DFT results

With r2SCAN, we obtain for a neutral Al-on-Co antisite in Co2AlGe (P4/mmm) (32-atom cell, from the pure elements) an E_f of 1.80 eV.